Simulation summary

Calculations on a neutral vacant cobalt site (VCo) in rhombohedral HfCoPtIn [R3m] (32-atom simulation cell, with respect to the elemental phases) with PBEsol yield a defect formation energy of -0.31 eV.

Calculations on a neutral vacant oxygen site ($\mathrm{Va_{O}}$) (site 8 of 8) in monoclinic HfTi$_{2}$VO$_{8}$ [Cm] (36-atom simulation cell, with respect to the elemental phases) with PBEsol yield a defect formation energy of 3.92 eV.